Computed values

* As3 Ca2 Pd9 (C2/c, monoclinic), cobalt interstitial (Co_i): r2SCAN volume that one added Co atom takes up 14.2 Å³, change of the cell's net moment with one Co atom added 1.92 μB
* Ba2 O5 Y2 (C2/m, monoclinic), cobalt interstitial (Co_i): r2SCAN volume that one added Co atom takes up 56.8 Å³, change of the cell's net moment with one Co atom added 1 μB